Within hybrid DFT (HSE06), PtTa2 (I4/mmm, no. 139) is found to have a volume of 16.8 Å3/atom.
Within DFT (r2SCAN), CrLi2OCl5 (Cm, no. 8) is found to have a highest spin moment of any atom of 0.921 μB.
CuBa2 (I4/mmm, no. 139) (cell parameters taken from Ba2Ag) was studied in hybrid DFT (HSE06), where its lowest optical phonon frequency at Γ (imaginary shown as negative) equals 43.16 cm-1.
Within DFT (r2SCAN), RuPSe (P21/c, no. 14) (at p = 12 GPa) is found to have a lattice parameter a of 5.804 Å, a lattice constant b of 5.841 Å, a unit cell dimension c of 5.896 Å, a density of 7.581 g/cm³, a mean nearest-neighbour (NN) spacing of 2.337 Å and a minimum distance from Se to its nearest neighbors of 2.336 Å. Measurements on RuPSe (arsenopyrite type, P21/c) at ambient pressure find a density of 7.14 g/cm³ (298 K, X-ray density).
GaHg2CuTe3S (Cm, no. 8) was studied in HSEsol, where its electron effective mass m* equals 0.06 mₑ.
WNb2ZrP4 (Pmm2, no. 25) was studied in DFT (PBEsol), where its volume equals 15.8 Å3/atom.
AlCo2Ge2 (P-3m1, no. 164) (+2% biaxial strain in (0001), no Poisson relaxation) was studied in PET-OMat-S (machine-learned potential) (remark: without LO-TO splitting), where its ω_max(Γ) equals 311 cm-1.
alpha-Cu4Ti was studied in TM, where its calculated Eg equals 0.00 eV.
Within HISS, Mg2Sc2Co (I4/mmm) is found to have a volume of 20.8 Å3/atom.
Within DFT (LDA), GeP2 (Pa-3) is found to have a volume of 17.0 Å3/atom.
Within DFT (LDA), ZrRb2ClI3Br2 (Cm, no. 8) (uniaxial [001] strain of +2%) is found to have a volume of 34.3 Å3/atom.
SrAg2Se2 (P-3m1) was studied in HLE16, where its electron effective mass m* equals 0.22 mₑ.
zinc silicate-III (Pnma, no. 62) was studied in DD-PBE0, where its calculated direct gap Eg,dir equals 6.300 eV. As measured, Zn2SiO4 (willemite, R-3) has a band gap of 5.4 eV.
EuLaZn3In (P3m1) was studied in PBEsol+SOC, where its density of states within about 0.2 eV of the Fermi energy equals 1.438 states/eV per atom, its highest spin moment of any atom equals 6.500 μB and its maximum absolute site-resolved orbital moment m_orb equals 0.418 μB.
GaAlIn2Se6 (P1, no. 1) was studied in DFT (PBEsol), where its electron effective mass m* equals 0.13 mₑ.
Within DFT (r2SCAN), Ga2ZnIr3 (P4/mmm, no. 123) is found to have a ρλ along the c-axis of 16.94 10⁻¹⁶ Ω m².